PBEsol gives CsCl3 (R-3m) a ΔEf of -1.10 eV per atom. SevenNet-l3i5 (machine-learned potential) gives Ta6MoW4Ir (Imm2) a modulus of rigidity (Hill average) of 56.30 GPa, a modulus of elasticity (Hill average) of 157.4 GPa, a Poisson's ratio (Voigt–Reuss–Hill average) of 0.398, a vL (polycrystal) of 4.386 km/s, a polycrystalline transverse sound velocity of 1.807 km/s and a Debye temperature ΘD from the average sound velocity of 237.1 K. SevenNet-l3i5 (machine-learned potential) gives tetragonal beryllium manganese telluride BeMn3Te4 (P-4m2) (+1.5% axial strain in the [110] direction) a strain energy Es of 0.576 meV atom⁻¹ and a uniaxial stress σ (positive in tension) of 0.414 GPa. PBEsol predicts that cubic intermetallic MnRu2Zn (Fm-3m) (remark: not the ground state; without LO-TO splitting) has a highest-frequency Γ mode without LO–TO splitting of 243 cm^-1. PBEsol gives hexagonal intermetallic SrPdAl (P-62m) an atomic volume of 21.7 Å³/atom. HSE12s+SOC gives trigonal intermetallic Ni2Cu2In5Bi (P3m1) (in the Ni2Ag2In5Bi lattice) a D(E) averaged from about 0.2 eV below to about 0.2 eV above EF of 0.373 states/eV per atom. PBEsol gives rhombohedral zinc titanium oxide ZnTiO3 (R-3) (ordered R-3 structure with 38% unlike-atom pairs) an atomic volume of 10.4 Å³/atom. r2SCAN predicts that LaNaSeSO8 (P3m1) (on the lattice of LaAgSeSO8) (remark: doubtful) has a CBM effective mass of 1.00 m_e. BEEF-vdW predicts that PdNiGe2 (P21/m) (at 6 GPa) has a D(E) averaged from about 0.2 eV below to about 0.2 eV above EF of 0.338 states/eV per atom. PBE gives orthorhombic intermetallic LaFe3Sn6 (Pmmn) a magnetization M of 0.22 μB/atom. MACE-MPA-0 (machine-learned potential) predicts that orthorhombic intermetallic Co2Cu4AgNi (Pmm2) has a bulk modulus B of 138 GPa. PBEsol predicts that trigonal chromium titanium tungsten nitride Cr2TiW2N5 (P3m1) ((0001)-plane biaxial strain: +2%, cell clamped out of plane) has a D(E) averaged from about 0.2 eV below to about 0.2 eV above EF of 0.582 states/eV per atom, a spin polarization near EF of 33.13 %, a strain energy Es of 14.62 meV atom⁻¹ and a mean in-plane stress (negative in compression) of 13.76 GPa.